Computed values

* AgCu4Bi (F-43m): r²SCAN (remark: doubtful) average DOS within approximately ±0.4 eV of the Fermi level 0.220 states/eV per atom
* scandium oxide fluoride (P41212, No. 92), Se-for-O substitution (SeO), 1 in every 16 substituted: HSE06 computed widest gap in the density of states around EF 4.687 eV, computed ε(lowest unoccupied) − ε(highest occupied) 4.687 eV
* AcOCl (P4/nmm), neutral Ac vacancy, 24-atom cell, from the pure elements: PBEsol energy of formation 13.7 eV
* Fe4Se3S3 (R32, No. 155): LDA magnetic moment per atom 0.1 μB/atom